| formula | symmetry | method | density of states at the Fermi level [per eV per atom] |
|---|---|---|---|
| hexagonal Cu6LaSc2 | P6/mmm, no. 191 | r2SCAN | 0.70 |
| tetragonal Sn10Y11 | I4/mmm, no. 139 | r2SCAN | 0.59 |
| monoclinic Ni2Sc5 | C2/c, no. 15 | r2SCAN | 1.21 |
| tetragonal S2SrY | P4/mmm, no. 123 | r2SCAN | 0.29 |